formula	case	method	remark	result
otherwise H-covered Si(110)	band of the Si-Cl stretch of Cl bonded to Si (one mode per cell) at the reacting site after the step SiH2Cl2(g) → SiH2Cl* + Cl* (at two bonded surface atoms (bare Ge and bare Ge)), 1.3 nm² cell	PBEsol	the product may have lower forms	bond length averaged over the stretching bonds 2.066 angstrom
amorphous In-Ga-Zn oxide (In:Ga:Zn = 3:1:2)	O atom (bonded to 1 In, 1 Ga and 2 Zn; 3.41 Å from the defect) at an O vacancy holding two H (charge 0; as two H on metals; the missing O was bonded to 2 In and 1 Ga; nearest metals Ga at 1.8 Å, In at 2.1 Å, In at 2.4 Å, Ga at 3.4 Å and Zn at 3.5 Å)	LAK on r²SCAN geometries	such values missed their lab check; a learned potential made the glass	¹⁷O NMR quadrupolar coupling parameter C_Q 1.95 MHz